Calculated properties

Crystal	Symmetry	Case	Theory	Result
orthorhombic BaAu₂P₄	#70	-	r2SCAN+rVV10	density ρ 6.63 g/cm^3; energy relative to competing phases 38 meV atom⁻¹; cohesive energy per atom 3.96 eV atom⁻¹
monoclinic AuSbTe	#12	-	DFT (r2SCAN)	DOS at the Fermi level 0.284 per eV per atom
IrGaSi	F-43m	wavelength: 532, thickness: 10	DFT-PBE	chroma 12; α_sol (flat surface) 32 %; visible light transmittance of a 10 nm thick film 41 %; bandwidth of hyperbolic dispersion 0.00 eV
tetragonal RbAg₂TaS₄	#121	-	r2SCAN+rVV10	density ρ 5.08 g/cm^3; energy relative to competing phases 39 meV atom⁻¹; cohesive energy per atom 4.32 eV atom⁻¹
NaMgHgBi	F-43m	-	PBEsol, at 300 K with vibrations	vibrationally corrected PBEsol equilibrium volume at 300 K 24.99 Å³ per atom
monoclinic Cs₂PbSe₂	#6	-	r2SCAN with spin-orbit coupling	r2SCAN Rashba coefficient αR at the valence band maximum 0.25 eV Å; valley splitting at the valence band maximum (r2SCAN) 0.000 meV
Ag5AlO2	P-3m1	-	isotropic Eliashberg theory in PBEsol	isotropic Eliashberg Tc 0.0 K
tetragonal PbTh₂O₂	#139	-	DFT (r2SCAN)	net spin moment 0.00 μB per atom
monoclinic AgZnGaS₃	#8	-	DFT (r2SCAN)	V/N 20.9 Å³ per atom
tetragonal ZnICl	#137	-	rev-vdW-DF2	density ρ 4.08 g/cm^3
rhombohedral Zn₃TeO₆ (trizinc tellurate)	#146	-	hybrid DFT (HSE06)	calculated energy gap 3.25 eV
orthorhombic NaBeF₃ (sodium trifluoroberyllate)	#20	-	hybrid DFT (HSE06)	calculated energy gap 9.66 eV